Formula & Method & Remark & Result \\
\hline
formation of Ta(SiCl$_2$I)I$_4$ from TaI$_5$ and SiCl$_2$ via gas-phase insertion & ωB97X-D3(BJ) & the bond is only partly broken in the product & Hirshfeld charge on the Ta in the product 0.24 e; Hirshfeld charge on the Si in the product 0.16 e \\
formation of Ta(SiBrF$_2$)Br$_4$ from TaBr$_5$ and SiF$_2$ via gas-phase insertion & ωB97X-D3(BJ) & - & Hirshfeld charge on the Ta in the product 0.37 e; Hirshfeld charge on the Si in the product 0.33 e \\
formation of Ta(SiF$_3$)F$_4$ from TaF$_5$ and SiF$_2$ via gas-phase insertion & ωB97X-D3(BJ) & - & Hirshfeld charge on the Ta in the product 0.88 e; Hirshfeld charge on the Si in the product 0.45 e \\
vapor-phase addition reaction between Ta((CH$_3$)$_3$CN)(N(CH$_3$)$_2$)3 and N$_2$H$_4$ that yields Ta((CH$_3$)$_3$CNH)(N(CH$_3$)$_2$)3(NH$_2$NH) & ωB97X-D3(BJ) & - & Hirshfeld charge on the Ta in the product 0.69 e \\